Q: What does SCAN+rVV10 give for Mg3O2Se in Cc?
A: The hole mass (harmonic mean over directions) is 2.425 m_e.